Task: estimate the ωB97X-D3(BJ) result for the ligand redistribution TaH$_2$Br$_3$(g) + BH$_3$(g) → TaH$_3$Br$_2$(g) + BH$_2$Br(g).
Answer: Ta–Br interatomic distance for the bond that reacts in the first reactant 2.41 Å, Ta–Br Mayer bond order in the first reactant (reacting bond) 1.18, first reactant's Hirshfeld charge on tantalum 0.48 e, reacting B-H bond distance in reactant 2 1.20 Å, B–H Mayer bond order in the second reactant (reacting bond) 0.98 and Hirshfeld charge on B in the second reactant 0.18 e

Q: What does ωB97X-D3(BJ) give for the post-reactive complex in the gas-phase reaction of TaH$_3$Br$_2$ with H$_2$ to give TaH$_4$Br and HBr (singlet)?
A: The Ta–Br distance (bond broken in the reaction) is 2.72 Å, the Mayer bond order for the tantalum–bromine bond that undergoes cleavage in the reaction is 0.43, the H···H separation for the bond broken by the reaction is 2.79 Å, the Mayer bond order of the H-H bond cleaved in the reaction is 0.00, the Ta-H bond distance (bond that forms during the reaction) is 1.77 Å and the Mayer bond index of the Ta-H bond that the reaction creates is 0.97.